{"formula": "CuMn2F6", "sg": "P2", "xc": "r2SCAN+U, at 0 K, by one route", "spontaneous polarisation [μC/cm²]": 0.1}